DFT results

rhombohedral NbTiC in R-3m, rhombohedral | DFT-r2SCAN | V/N: 13.7 Å³ per atom